Q: What does r²SCAN give for Fe2Si (P-3m1)?
A: The net magnetic moment μ is 0.00 μB/atom.